| Crystal | System | Theory | Remark | Morse-corrected vibrational frequency [cm^-1] |
|---|---|---|---|---|
| a-Si3N4 with NH2 and NH surface densities of 4.3 and 4.3 nm⁻² | band of the symmetric N-H stretch of hydrogen-bonded NH2 bonded to Si (mixed with the antisymmetric N-H stretch of weakly hydrogen-bonded NH2 bonded to Si; one mode per cell), 1.2 nm² cell | r2SCAN+rVV10 | such values missed their lab check in r2SCAN+rVV10; one small patch, and a learned potential made the glass; rough for a hydrogen-bonded group | 3359 |
| hydroxylated (101) face of α-cristobalite SiO2 with 4.9 OH nm⁻² present as single silanols | band of the O-H stretch of weakly hydrogen-bonded OH bonded to Si (2 modes per cell) at the reacting site before the step O-H* + HfCp(NMe2)3 → O-Hf(C5H5)(NMe2)2* + HNMe2, 1.6 nm² cell | r2SCAN+rVV10 | such values missed their lab check in r2SCAN+rVV10; rough for a hydrogen-bonded group | 3499 |
| (0001)-oriented α-Al2O3 with a hydroxylated surface (15.3 bridging OH sites/nm²) | band of the O-H stretch of hydrogen-bonded OH bonded to two Al and Mo (the lower in wavenumber of 2 such; one mode per cell) at the reacting site after the step O-H* + MoOCl4 → O-MoOCl3* + HCl, 1.4 nm² cell | r2SCAN+rVV10 | such values missed their lab check in r2SCAN+rVV10; the product may have lower forms; rough for a hydrogen-bonded group | 3218 |